First-principles data

Li2FCl (P4/mmm, no. 123) | LDA | formation energy -2.39 eV per atom
Ba2ScBiO6 (P4/mmm, no. 123) | WC (remark: doubtful: it includes the strain energy of another functional's geometry) | formation energy -2.44 eV per atom
Zn4Se3Te (P3m1, no. 156) | r²SCAN | formation energy -0.75 eV per atom
CaMg4La (F-43m, no. 216) | MACE-MPA-0 (machine-learned potential) | formation energy -0.11 eV per atom
HfTa2NbC4 (I4/mmm, no. 139) | PET-MAD-S 1.6 (machine-learned potential) | formation energy -0.83 eV per atom
GaB2N2P (Cm, no. 8) | PBEsol | formation energy -0.40 eV per atom
Mn3Co2Ni (P4/mmm) | SevenNet-l3i5 (machine-learned potential) | formation energy 0.00 eV per atom
PdCd2 (I4/mcm, no. 140) | PBE (remark: doubtful: it includes the strain energy of another functional's geometry) | formation energy -0.26 eV per atom
SnSi9C2 (Cm, no. 8) | PET-OMat-S (machine-learned potential) | formation energy 0.23 eV per atom
CoNiAl2 (P2/m, no. 10) | PBE | formation energy -0.33 eV per atom
BeCd2PbSe4 (Pmm2, no. 25) | PET-OMat-S (machine-learned potential) | formation energy -0.56 eV per atom
In3Al3N4P2 (Cm) | PET-OMat-S (machine-learned potential) | formation energy -0.40 eV per atom
NaWOH3 (P-1, no. 2) | r²SCAN (remark: doubtful: it includes the strain energy of another functional's geometry) | formation energy -0.46 eV per atom
Mg2Si (Fm-3m) | r²SCAN | formation energy -0.21 eV per atom [measured: formation enthalpy -63.59 kJ/mol, or -0.2197 eV/atom (cubic)]
TaNb4C5 (P-6m2, no. 187) | PET-OMat-S (machine-learned potential) | formation energy -0.16 eV per atom
Mg10CdPb (P-62m, no. 189) | PBEsol | formation energy -0.04 eV per atom